DFT results

crystal, space group, case, functional, remark, result
Sn-substituted anatase TiO2 (1 Sn on Ti sites per 8 formula units), -, "(001) epitaxial film at a biaxial misfit strain of -2%, P-42m phase", DD-PBE0 on r2SCAN+rVV10 geometries, not checked against measurements; its symmetry isn't settled, calculated band gap 3.90 eV
"amorphous multicomponent oxide with In, Ga and Zn cations in a mole ratio of 5:1:6", -, "In atom (bonded to 6 O; 2.60 Å from the defect) at interstitial H (charge +1; as a hydroxyl; nearest metals Zn at 2.5 Å, Zn at 2.6 Å, In at 2.6 Å, In at 2.6 Å and In at 2.8 Å)", HSE06 on r2SCAN geometries, "such values missed their lab check, which had only other elements; a learned potential made the glass; the sign means little, as η is near 1", quadrupole coupling C_Q of ¹¹⁵In 160 MHz
"InGaZnO4 (amorphous, low density, 5.24 g/cm³)", -, "Zn atom (bonded to 3 O; to 4 O without the defect; 1.60 Å from the defect) at an O vacancy holding one H (charge -1; as H on metal; the missing O was bonded to 1 In, 2 Ga and 1 Zn; nearest metals Zn at 1.6 Å, In at 2.0 Å, Ga at 2.3 Å, In at 3.2 Å and Ga at 3.4 Å)", DFT (r2SCAN), "such values missed their lab check; a learned potential made the glass; it may ionize in a larger cell; metals trap two of the electrons, and in HSE06 such forms are almost never as stable as charge +1", quadrupole coupling C_Q of ⁶⁷Zn 18.1 MHz; field-gradient asymmetry η 0.23
aqueous HCl + Sn(OH)3(OIn(OH)2(H2O)) reaction that gives In(OH)3(H2O) + SnCl(OH)3, -, "solutes in molecular (undissociated) form, 1 M in pure water, implicit solvation only", r2SCAN-D4/SMD//B3LYP-D4, checked against only a few measurements, Gibbs energy of reaction at 25 °C -53.0 kJ/mol
Br⁻ + CFClI⁺ ion-pair channel of gas-phase CFClBrI under electron impact, -, -, ωB97M-V//ωB97X-D3(BJ), not checked against measurements, thermochemical threshold energy at 0 K 7.05 eV
clean W(110) surface, -, "reaction [C2H3O2]* + AlMe2(OiPr) → Me* + [C2H3O2]AlMe(OiPr)* (AlMe2(OiPr) = isopropoxodimethylaluminium) at a full inhibitor layer of acetic acid (bound by AcOH → C2H3O2* + ½ H2; 7.4 per nm²), less one molecule per cell,, 1.48 nm² supercell", rev-vdW-DF2//r2SCAN+rVV10, not checked against measurements, transition-state energy (relative to the separated reactants) 1.99 eV; activation barrier (from the adsorbed state) 2.36 eV; reaction energy (from the separated reactants to the adsorbed products) 1.24 eV
"AlMeCl2 adsorbed on Si(100)-(2×1), with one H on each dimer atom", -, "coverage 0.85 × 10¹⁴ cm⁻², molecular state", r2SCAN+rVV10, -, deformation energy of the surface 0.09 eV; deformation energy of the adsorbate 0.14 eV; interaction energy of the deformed adsorbate and surface -0.90 eV; nonlocal dispersion term of the adsorption energy -0.31 eV
gaseous Ti(C5Me5)(OMe)⁻, -, anion of: methoxo(pentamethylcyclopentadienyl)titanium, ωB97M-V//ωB97X-D3(BJ), a ground state's spin is unsure; more diffuse functions might bind the anion more, ground-state spin multiplicity 2
the gas-phase reaction Zn(nBu)Cl → ZnHCl + C4H8, -, C4H8: 1-butene, transition-state theory on CCSD(T)//PBE0-D3(BJ), not checked against measurements, log10 of the high-pressure rate constant in s⁻¹ (200 °C) -9.4; log10 of the high-pressure rate constant in s⁻¹ (300 °C) -5.5; log10 of the high-pressure rate constant in s⁻¹ (400 °C) -2.7
amorphous In-Ga-Zn oxide (In:Ga:Zn = 2:1:2), -, "O atom (bonded to 2 In and 1 Ga; to 2 In, 1 Ga and 1 Zn without the defect; 3.05 Å from the defect) at interstitial H (charge -1; as a hydroxyl; nearest metals Zn at 2.5 Å, In at 2.6 Å, Ga at 2.6 Å, Zn at 2.6 Å and Zn at 2.7 Å)", LAK on r2SCAN geometries, "such values missed their lab check; a learned potential made the glass; it may ionize in a larger cell; metals trap two of the electrons, and in HSE06 such forms are almost never as stable as charge +1", quadrupole coupling C_Q of ¹⁷O 4.24 MHz
an isolated pair of neutral Fe and Ag atoms, -, "lowest electronic state found, spin-unrestricted", scalar-relativistic MP2, unlike r2SCAN's, net number of unpaired spins (1.8 Å apart) 3
amorphous SiO2 surface with 4.1 OH groups per nm², -, "band of the O-H stretch of hydrogen-bonded OH bonded to Si (the lower in wavenumber of 2 such; one mode per cell), cell area 1.5 nm²", r2SCAN+rVV10, "not checked against measurements; one small patch, and a learned potential made the glass", "infrared intensity (per cell, field normal to the surface) 0.2 km/mol"
free pair of neutral silicon and arsenic atoms, -, "b = 0 trajectory on the lowest electronic state found, as a function of relative translational energy", scalar-relativistic r2SCAN, not checked against measurements, distance of closest approach (at 1 eV) 1.632 Å; distance of closest approach (at 3 eV) 1.567 Å; distance of closest approach (at 10 eV) 1.423 Å; distance of closest approach (at 30 eV) 1.213 Å; distance of closest approach (at 100 eV) 0.930 Å; distance of closest approach (at 300 eV) 0.702 Å
C14 YOs2, "P6_3/mmc, #194", crystal structure from r2SCAN, DFT (PBEsol), -, mean Fermi velocity 3.40 ×10⁵ m/s
Co on the Zn site at the 180° domain boundary on the (21-30) plane in wurtzite ZnO, -, "IDB* wall with one kink per 2.5 unit cells, moving by kink propagation, q = 0, wall area per defect 89 Å²", PBEsol on r2SCAN+rVV10 geometries, not checked against measurements; one structure has almost no gap, binding energy to the wall (positive if they attract) 0.023 eV; size of its energy difference between the two domains 0.000 eV
amorphous In-Ga-Zn oxide (In:Ga:Zn = 3:1:2), -, "In atom (bonded to 5 O; 3.62 Å from the defect) at interstitial H (charge +1; as a hydroxyl; nearest metals In at 2.5 Å, Zn at 2.5 Å, Zn at 2.5 Å, Ga at 2.7 Å and Ga at 3.0 Å)", LAK on r2SCAN geometries, "such values missed their lab check, which had only other elements; a learned potential made the glass", quadrupole coupling C_Q of ¹¹⁵In -110 MHz
OH-terminated amorphous Al2O3 (7.2 OH nm⁻²), -, "reaction O-H* + Mo(PhEt)2 → O-Mo(PhEt)(PhEt·H)* (Mo(PhEt)2 = bis(ethylbenzene)molybdenum) at a full inhibitor layer of aniline (bound by aniline + OH* → C6H6N* + H2O; 4.5 per nm²), cell footprint 1.11 nm², gas pressure set to 10 Pa", transition-state theory on rev-vdW-DF2//r2SCAN+rVV10, "not checked against measurements; a structure isn't fully relaxed; a surface atom is drawn up, over an unknown barrier; crowded by its periodic images; from a constrained structure, not a true saddle; one patch of a glass that a learned potential made; the final products' energy is unknown; the slab has a lower form; with estimated vibrations", "log10 of the net rate per site in s⁻¹, ignoring competing reactions (150 °C) -108.2; log10 of the net rate per site in s⁻¹, ignoring competing reactions (250 °C) -87.9; log10 of the net rate per site in s⁻¹, ignoring competing reactions (350 °C) -74.2"
the reaction Al(CH3)3* → Al(CH3)2* + CH3* on Mo(110) precovered with 7.1 F per nm², -, 1.12 nm² cell, RPBE//rev-vdW-DF2, "the layer rearranges into a higher form than its reference, and a lower one may exist; no saddle, as the path falls straight to the products", energy of the proposed path's top relative to the gas-phase reactant 0.28 eV
the Σ17 (223)[1-10] symmetric tilt grain boundary in bcc Ta, -, -, PBEsol+SOC + Landauer transport, the same calculation in r2SCAN missed its lab check; may depend on the cell's size, specific resistance 0.586 fΩ m²; mean electron reflection probability 50.7 %; Landauer conductance per area 0.8657 ×10¹⁵ S/m²
bare monoclinic HfO2(-111), -, "ordered monolayer of the alcohol C18H38O (R-OH → RO* + H*, R = octadecyl, H* on a surface anion)", r2SCAN+rVV10 on rev-vdW-DF2 geometries, "not checked against measurements; a small difference, which magnifies errors; at one density or more, protons moved, so the layer isn't quite the equation's product", "reaction energy per added molecule (on going from 2.29 to 4.58 per nm², negative if favourable) -2.8 eV"
bare Cu(100), -, "ordered monolayer of the phosphonic acid C4H11O3P (R-PO(OH)2 → RPO3H* + ½ H2, R = butyl), 5.26 molecules per nm², 2 per cell", rev-vdW-DF2, not checked against measurements, work function of the uncoated surface 4.81 eV
SiH2F2 adsorbed on the Co/Si-terminated CoSi(100) surface, -, -, detailed balance with unit sticking on optB88-vdW//rev-vdW-DF2, "the same calculation in rev-vdW-DF2 missed its lab check on binding energies; some starts fell apart, so it may be short-lived", log10 of the desorption rate constant in s⁻¹ (200 °C) 4.4; log10 of the desorption rate constant in s⁻¹ (300 °C) 6.4; log10 of the desorption rate constant in s⁻¹ (400 °C) 7.8
SiC, "F-43m, #216", "under uniaxial tension along [110], all other stress components relaxed", DFT (r2SCAN), -, distance between the Si-C neighbours that the load stretches most (at 27.5% tensile strain) 2.172 Å; distance between the Si-C neighbours that the load stretches most (at 30% tensile strain) 2.201 Å; distance between the Si-C neighbours that the load stretches most (at 32.5% tensile strain) 2.226 Å; distance between the Si-C neighbours that the load stretches most (at 35% tensile strain) 2.255 Å; distance between the Si-C neighbours that the load stretches most (at 37.5% tensile strain) 2.286 Å
the gas-phase reaction InMe2(dmp) + HF → InMeF(dmp) + CH4, -, dmp: 3-dimethylaminopropyl, CCSD(T)//PBE0-D3(BJ), not checked against measurements; the barrier from the reactants' complex may be much higher, "activation enthalpy at 298 K (one step, from separated reactants) 26.6 kJ/mol"